Calculated properties

Crystal & Case & Functional & Remark & Result \\
\hline
amorphous WO3 with 4.1 OH per nm² (a model of tungsten's native oxide) & reaction C2H5O* + H2O → EtOH + OH* at a full inhibitor layer of ethanol (bound by EtOH + OH* → C2H5O* + H2O; 3.4 per nm²), 1.46 nm² cell & ωB97M-V//r2SCAN+rVV10 & r2SCAN+rVV10 missed its lab check on layers' densities and losses; a lower path may exist; one patch of a glass that a learned potential made & energy barrier with respect to the adsorbed state 1.58 eV; saddle-point energy relative to the isolated reactants 1.06 eV \\
TiN(111), with a full layer of O in the places of the next N, and H on one O in three, carrying the product of O-H* + CoCp2 → O-Co(C5H5)* + CpH & reaction Co(C5H5)* + H2 → CoH(C5H5)* + H* (with that H on an atom that held the fragment), 0.93 nm² cell & rev-vdW-DF2//r2SCAN+rVV10 & not checked against measurements; the precursor's own reaction is doubtful; the reference surface isn't in its lowest form & energy barrier with respect to the adsorbed state 0.58 eV; saddle-point energy relative to the isolated reactants 0.46 eV; reaction energy before product desorption, relative to the separated reactants 0.16 eV \\
Si(100)-(2×1), with one H on each dimer atom, carrying the product of Si-H* + Ru(C6H6)(chd) → Si-Ru(C6H6)(chd·H)* & reaction Ru(C6H6)(chd·H)* + H2 → Ru(chd·H)(H2)* + C6H6 (with the co-reactant's H-H bond parted), 1.18 nm² cell & r2SCAN+rVV10 & not checked against measurements; a higher saddle may lie on the way; a lower path may exist & energy barrier with respect to the adsorbed state 0.94 eV; saddle-point energy relative to the isolated reactants 0.87 eV \\
amorphous HfO₂ with 6.7 OH/nm² & reaction C6H6O3P* + H* → C6H6 + HO3P* at a full inhibitor layer of phenylphosphonic acid (bound by PhPO3H2 + OH* → PC6H5O3* + H* + H2O; 3.3 per nm²), simulation cell cross-section 1.19 nm² & rev-vdW-DF2//r2SCAN+rVV10 & r2SCAN+rVV10 missed its lab check on layers' densities and losses; one patch of a glass that a learned potential made & barrier height 2.30 eV \\
wurtzite CoO(0001) with 5.7 bridging OH per nm² (a model of cobalt's native oxide), carrying the product of Ru(EtCp)2 → C14H17Ru* + H* (by C-H scission, and then H2O leaves to the gas, taking the surface's OH with it) & reaction Ru(EtCp)(C7H8)* + H2 → RuH(C7H8)* + EtCpH, simulation cell cross-section 1.40 nm² & optB88-vdW//r2SCAN+rVV10 & not checked against measurements; a higher saddle may lie on the way; a lower path may exist; a spin crossing wasn't calculated; the precursor's own reaction is doubtful; this method nearly closes the oxide's gap & energy barrier with respect to the adsorbed state 1.35 eV; saddle-point energy relative to the isolated reactants 1.22 eV \\
amorphous Ta₂O₅ with adsorbed O-Mo(PhEt)(PhEt·H)* (OH density 4.7 per nm²) from the addition of bis(ethylbenzene)molybdenum to O-H* with no gas-phase byproduct & reaction Mo(PhEt)(PhEt·H)* + H2 → MoH(PhEt)* + PhEt·H2, simulation cell cross-section 1.27 nm² & optB88-vdW//r2SCAN+rVV10 & not checked against measurements; a lower path may exist; a structure isn't fully relaxed; includes a rearrangement of the surface; one patch of a glass that a learned potential made; the precursor's own reaction is doubtful; the reference surface isn't in its lowest form; the saddle may be that of another motion; the slab has a lower form; the surface rearranged as it relaxed & energy barrier with respect to the adsorbed state 1.01 eV \\
clean (101̄0) facet of Ru & reaction [C5H14NSi]* + Hf(NMe2)4 → NMe2* + [C5H14NSi]Hf(NMe2)3* (Hf(NMe2)4 = tetrakis(dimethylamido)hafnium) at a full inhibitor layer of (dimethylamino)trimethylsilane (bound by SiMe3(NMe2) → SiC5H14N* + ½ H2; 2.2 per nm²), simulation cell cross-section 0.92 nm² & r2SCAN+rVV10 & not checked against measurements; a structure isn't fully relaxed; crowded by its periodic images; from a constrained structure, not a true saddle; its electronic state is in doubt; r2SCAN+rVV10's magnetism here may be an artefact & energy barrier with respect to the adsorbed state 3.55 eV \\
fluorine-functionalized amorphous Al₂O₃ at a coverage of 7.2 F/nm² & reaction Ru(EtCp)2 → Ru(EtCp)* + EtCp* (Ru(EtCp)2 = bis(ethylcyclopentadienyl)ruthenium), simulation cell cross-section 1.11 nm² & optB88-vdW//r2SCAN+rVV10 & r2SCAN+rVV10 missed its lab check on barriers; an unconfirmed saddle; crowded by its periodic images; one patch of a glass that a learned potential made; the saddle may be that of another motion; the slab has a lower form & energy barrier with respect to the adsorbed state 3.24 eV; saddle-point energy relative to the isolated reactants 1.84 eV \\
Si₀.₅Ge₀.₅(100)(2×1) at 1 ML H coverage (one H on each dimer atom) & reaction Ge-H* + MoCl5 → Ge-MoCl4* + HCl, simulation cell cross-section 1.22 nm² & HSE06-D3(BJ)//r2SCAN+rVV10 & r2SCAN+rVV10 missed its lab check on barriers; one random arrangement of the alloy & energy barrier with respect to the adsorbed state 0.49 eV; saddle-point energy relative to the isolated reactants -0.59 eV \\
clean (111) facet of Cu & reaction Mo(PhEt)2 → MoC8H10* + C8H10* (Mo(PhEt)2 = bis(ethylbenzene)molybdenum), simulation cell cross-section 1.48 nm² & rev-vdW-DF2//r2SCAN+rVV10 & r2SCAN+rVV10 missed its lab check on barriers; crowded by its periodic images; the adsorbed molecule is an ion; the path was followed in a higher electronic state; the saddle may be that of another motion & energy barrier with respect to the adsorbed state 1.57 eV \\
clean (110)-oriented NiAl surface & reaction Hf(MeCp)2Me(OMe) → Hf(MeCp)2Me* + OMe* (Hf(MeCp)2Me(OMe) = methoxo(methyl)bis(methylcyclopentadienyl)hafnium), simulation cell cross-section 0.92 nm² & r2SCAN+rVV10 & this method missed its lab check on barriers; a lower path may exist; crowded by its periodic images & energy barrier with respect to the adsorbed state 1.26 eV; saddle-point energy relative to the isolated reactants 0.09 eV \\
disordered RuO2 layer on Ru(0001), with 3.8 OH per nm² (a model of ruthenium's native oxide), carrying the product of O-H* + MoO2Br2 → O-MoO2Br* + HBr & reaction MoO2Br* + H2 → MoHOBr(OH)*, simulation cell cross-section 1.57 nm² & r2SCAN+rVV10 & not checked against measurements; one patch of a glass that a learned potential made & energy barrier with respect to the adsorbed state 1.24 eV; saddle-point energy relative to the isolated reactants 1.14 eV; reaction energy before product desorption, relative to the separated reactants 0.22 eV \\